[r²SCAN+rVV10] Tl₃TeO₃F (R3): density = 8.12 g/cm³, energy above competing phases = 16 meV/atom, cohesive energy = 3.60 eV/atom
[DFT-PBEsol] CaCu (Cmcm): resistivity at 300 K = 9 μΩ cm
[DFT-r2SCAN] zinc cadmium thiocyanate (I4̄): static dielectric constant = 5
[DFT-r2SCAN] Co₃Nb₅B₁₀ (C2/m): formation energy = -0.7 eV per atom
[r²SCAN+rVV10] monoclinic WCdSr₂O₆: volume = 14 Å³ per atom
[DFT-r2SCAN] Lu₂B₂N (R3̄m): density = 10.71 g/cm³, energy above competing phases = 53 meV/atom, cohesive energy = 6.40 eV/atom, states at Fermi level = 0.21 per eV per atom
[DFT-r2SCAN] Pb₂RbCsF₆ (Amm2): formation energy = -2.7 eV per atom
[r²SCAN+rVV10] CaRa₂Cl₆ (P6̄2m): formation energy = -2.9 eV per atom